First-principles data

RPBE//rev-vdW-DF2 predicts that Al(CH₃)₂Cl(ads) on Mo(111) (remark: the same calculation in rev-vdW-DF2 missed its lab check on binding energies) has a G_ads (harmonic), 10 Pa, 200 °C of -0.69 eV, a G_ads (harmonic), 10 Pa, 300 °C of -0.39 eV and a G_ads (harmonic), 10 Pa, 400 °C of -0.10 eV.